Simulation summary

a single Al adatom on Ta(110) | r²SCAN+rVV10 (remark: this method missed its lab check on metal adatoms) | atomic adsorption energy with respect to the isolated atom (negative means binding) -4.035 eV